Simulation summary

1. Ge3Si3N8 (P-6), neutral N vacancy (next to 3 Si), 28-atom cell, from the pure elements: PET-OMat-S+D3(BJ) (machine-learned potential) formation enthalpy 4.75 eV
2. wurtzite indium monoantimonide (P63mc), (11-20)-oriented surface, 9.2 Å film: GGA-PBEsol surface energy γ 0.38 J m⁻²
3. monoclinic Al6Co2RhRu3 (P2/m), (100)-oriented surface, 6.2 Å film: r²SCAN average DOS within approximately ±0.2 eV of the Fermi level 0.739 states/eV per atom
4. orthorhombic NiSi (nickel monosilicide) (Pmmn), (100)-oriented surface, 8.8 Å film: MACE-MPA-0 (machine-learned potential) (remark: doubtful) surface energy γ 1.66 J m⁻²